DFT results

| Compound | Symmetry | System | Theory | Remark | Result |
|---|---|---|---|---|---|
| alpha-quartz SiO2 | P3221 | vacancy of Si, net spin 0 μB at charge -2 and 1 μB at charge -3 | HISS | an unsure charge correction | configuration-coordinate difference ΔQ between the q = -2 and q = -3 equilibrium geometries 9.22 amu^½ Å; largest single-atom relaxation between charge states -2 and -3 1.43 Å |
| H_i in low-density a-InGaZnO4 (ρ = 5.24 g/cm³) | - | charge +1, as a hydroxyl whose O is bonded to Ga at 1.96 Å, Zn at 2.04 Å, In at 2.52 Å, with the next O 2.06 Å from H | r2SCAN | a learned potential made the glass; this method's wavenumbers just missed their lab check | calculated harmonic O-H stretch frequency 3404 1/cm; r(O–H) 0.984 Å; q_Bader(H) 0.62 e |
| polar o-phase (Pca21) HfO2 (011) film with 8 layers of metal ions and vacuum on both sides | - | polar axis c, with 1 H2O taken up on each face per 37 Å² cell | PBEsol on r2SCAN+rVV10 geometries | not checked against measurements | total energy of the corresponding bulk phase relative to the bulk m-phase (P21/c) 60.0 meV per cation |
| Si(100)-(2×1), with one F on each dimer atom | - | one impact of a neutral 25 eV Ar atom, incident along the normal, aimed at a point 0.1 Å from the highest Si atom, on a line that passes 0.59 Å from F 1.5 Å above the top and 0.10 Å from Si at the top, slab at 0 K, depths below the host's highest atom, negative above it | r2SCAN molecular dynamics | one trajectory, not a mean | kinetic energy (KE) of the bombarding particle after 1.2 fs 25.01 eV; kinetic energy (KE) of the bombarding particle after 7.1 fs 24.88 eV; kinetic energy (KE) of the bombarding particle after 13.1 fs 23.14 eV; kinetic energy (KE) of the bombarding particle after 19.7 fs 13.80 eV; kinetic energy (KE) of the bombarding particle after 21.3 fs 11.20 eV; kinetic energy (KE) of the bombarding particle after 30.3 fs 6.31 eV |